{"compound": "ordered Sn₀.₇₅Ge₀.₂₅S₀.₅Se₁.₅", "space_group": "Pm, monoclinic", "method": "rVV10", "ΔH_mix relative to Sn₂SSe₃ (Pmn21) and Ge₂SSe₃ (Pmn21) [meV per atom]": 8.014}
{"compound": "ordered Sn₀.₅Ge₀.₅S₀.₅Se₁.₅", "space_group": "Pm, monoclinic", "method": "DFT (PBEsol)", "remark": "doubtful: it includes the strain energy of another functional's geometry", "ΔH_mix relative to Sn₂SSe₃ (Pmn21) and Ge₂SSe₃ (Pmn21) [meV per atom]": 17.95}